Calculations on InIr4La2As3 (P-4m2, #115) with DFT-r2SCAN yield an intraband plasma frequency of 3.37 eV, a root mean square (RMS) electron velocity on the Fermi surface of 4.08 ×10⁵ m/s, a product of resistivity and mean free path of 18.4 ×10⁻¹⁶ Ω m², a minimum plasma frequency of 2.99 eV, a maximum plasma frequency of 3.54 eV and a best-axis ρλ of 17.0 ×10⁻¹⁶ Ω m². Calculations on Zn4Ag2Sc3 (C2/m, #12) with DFT-r2SCAN yield an intraband plasma frequency of 4.41 eV, a root mean square (RMS) electron velocity on the Fermi surface of 5.00 ×10⁵ m/s, a product of resistivity and mean free path of 13.5 ×10⁻¹⁶ Ω m², a minimum plasma frequency of 3.54 eV, a maximum plasma frequency of 5.45 eV and a best-axis ρλ of 9.36 ×10⁻¹⁶ Ω m². Calculations on Ba4IrIn (C2/c) with DFT-r2SCAN yield an intraband plasma frequency of 1.82 eV, a root mean square (RMS) electron velocity on the Fermi surface of 3.27 ×10⁵ m/s, a product of resistivity and mean free path of 54.6 ×10⁻¹⁶ Ω m², a minimum plasma frequency of 1.33 eV, a maximum plasma frequency of 2.46 eV and a best-axis ρλ of 35.9 ×10⁻¹⁶ Ω m². With DFT-r2SCAN, we obtain for MoTiZr (Imma, #74) an intraband plasma frequency of 3.67 eV, a root mean square (RMS) electron velocity on the Fermi surface of 2.91 ×10⁵ m/s, a product of resistivity and mean free path of 11.3 ×10⁻¹⁶ Ω m², a minimum plasma frequency of 3.06 eV, a maximum plasma frequency of 4.48 eV and a best-axis ρλ of 7.88 ×10⁻¹⁶ Ω m². With r2SCAN+rVV10, we obtain for Sr8NiAg2 (C2/m) an intraband plasma frequency of 1.80 eV, a root mean square (RMS) electron velocity on the Fermi surface of 3.07 ×10⁵ m/s, a product of resistivity and mean free path of 49.6 ×10⁻¹⁶ Ω m², a minimum plasma frequency of 1.66 eV, a maximum plasma frequency of 1.91 eV and a best-axis ρλ of 44.2 ×10⁻¹⁶ Ω m². With DFT-r2SCAN, we obtain for Ag6ZnSb (P4/mmm) an intraband plasma frequency of 6.59 eV, a root mean square (RMS) electron velocity on the Fermi surface of 9.78 ×10⁵ m/s, a product of resistivity and mean free path of 11.5 ×10⁻¹⁶ Ω m², a minimum plasma frequency of 6.46 eV, a maximum plasma frequency of 6.86 eV and a best-axis ρλ of 11.1 ×10⁻¹⁶ Ω m². With DFT-r2SCAN, we obtain for Ir2RhCa2 (Immm, #71) an intraband plasma frequency of 5.21 eV, a root mean square (RMS) electron velocity on the Fermi surface of 7.40 ×10⁵ m/s, a product of resistivity and mean free path of 14.6 ×10⁻¹⁶ Ω m², a minimum plasma frequency of 1.28 eV, a maximum plasma frequency of 6.72 eV and a best-axis ρλ of 9.09 ×10⁻¹⁶ Ω m². With r2SCAN+rVV10, we obtain for Zr3TaTe8 (R-3m) an intraband plasma frequency of 2.58 eV, a root mean square (RMS) electron velocity on the Fermi surface of 4.41 ×10⁵ m/s, a product of resistivity and mean free path of 35.1 ×10⁻¹⁶ Ω m², a minimum plasma frequency of 0.96 eV, a maximum plasma frequency of 3.09 eV and a best-axis ρλ of 24.9 ×10⁻¹⁶ Ω m². Calculations on GaZn6PdBa2 (R-3m, #166) with DFT-r2SCAN yield an intraband plasma frequency of 2.90 eV, a root mean square (RMS) electron velocity on the Fermi surface of 4.05 ×10⁵ m/s and a product of resistivity and mean free path of 24.9 ×10⁻¹⁶ Ω m². Calculations on La4GeBiTe2 (P2/m, #10) with r2SCAN+rVV10 yield an intraband plasma frequency of 3.08 eV, a root mean square (RMS) electron velocity on the Fermi surface of 6.43 ×10⁵ m/s, a product of resistivity and mean free path of 33.6 ×10⁻¹⁶ Ω m², a minimum plasma frequency of 2.99 eV, a maximum plasma frequency of 3.15 eV and a best-axis ρλ of 32.7 ×10⁻¹⁶ Ω m². Calculations on InPt2La2 (Cmmm, #65) with DFT-r2SCAN yield an intraband plasma frequency of 3.55 eV, a root mean square (RMS) electron velocity on the Fermi surface of 4.49 ×10⁵ m/s, a product of resistivity and mean free path of 19.6 ×10⁻¹⁶ Ω m², a minimum plasma frequency of 3.12 eV, a maximum plasma frequency of 4.07 eV and a best-axis ρλ of 16.1 ×10⁻¹⁶ Ω m². Calculations on RuCeB2 (Pnma, #62) with DFT-r2SCAN yield an intraband plasma frequency of 0.99 eV, a root mean square (RMS) electron velocity on the Fermi surface of 1.60 ×10⁵ m/s, a product of resistivity and mean free path of 89.0 ×10⁻¹⁶ Ω m², a minimum plasma frequency of 0.73 eV, a maximum plasma frequency of 1.36 eV and a best-axis ρλ of 51.3 ×10⁻¹⁶ Ω m².